Calculated properties

HSE06 + SOC gives electrons in BiCuO2 in P21/m a Seebeck coefficient at 900 K and a carrier concentration of 1e+18 cm⁻³ of -555 uV/K, a Seebeck coefficient at 900 K and a carrier concentration of 1e+19 cm⁻³ of -359 uV/K, a Seebeck coefficient at 900 K and a carrier concentration of 1e+20 cm⁻³ of -178 uV/K and a Seebeck coefficient at 900 K and a carrier concentration of 1e+21 cm⁻³ of -86 uV/K.
HSE06 + SOC gives free holes in Ga4AlSb5 in R3m, no. 160 a Seebeck coefficient at 900 K and a carrier concentration of 1e+18 cm⁻³ of 458 uV/K, a Seebeck coefficient at 900 K and a carrier concentration of 1e+19 cm⁻³ of 349 uV/K and a Seebeck coefficient at 900 K and a carrier concentration of 1e+20 cm⁻³ of 168 uV/K.
HSE06 + SOC predicts that mobile electrons in Ca2Sn3O8 in C2/m, no. 12 has a Seebeck coefficient at 900 K and a carrier concentration of 1e+18 cm⁻³ of -511 uV/K, a Seebeck coefficient at 900 K and a carrier concentration of 1e+19 cm⁻³ of -315 uV/K and a Seebeck coefficient at 900 K and a carrier concentration of 1e+20 cm⁻³ of -137 uV/K.
HSE06 + SOC predicts that free holes in MgB2O4 (magnesium metaborate) in C2/c, no. 15 has a Seebeck coefficient at 900 K and a carrier concentration of 1e+18 cm⁻³ of 865 uV/K, a Seebeck coefficient at 900 K and a carrier concentration of 1e+19 cm⁻³ of 666 uV/K, a Seebeck coefficient at 900 K and a carrier concentration of 1e+20 cm⁻³ of 468 uV/K and a Seebeck coefficient at 900 K and a carrier concentration of 1e+21 cm⁻³ of 269 uV/K.